DFT results

- Sb2SSeTe (space group R3m), sheet, 2 layers: HSE06@PBE (remark: doubtful) electron affinity χ 4.28 eV
- In2GaN3 (space group Cmc21), (100) surface, 5.2 Å film: DFT-PBE electron affinity χ 4.67 eV
- SnSe2 (space group Fd-3m), (001) surface, 5.5 Å film: HSE06@PBE electron affinity χ 4.73 eV; vs experiment: SnSe2 (P-3m1): electron affinity = 5.18 eV (n-type)
- trigonal ordered Cd₀.₂₅Zn₀.₇₅O(11-20) surface (space group P3m1), 5.0 Å slab: r²SCAN+D3(BJ) electron affinity χ 4.43 eV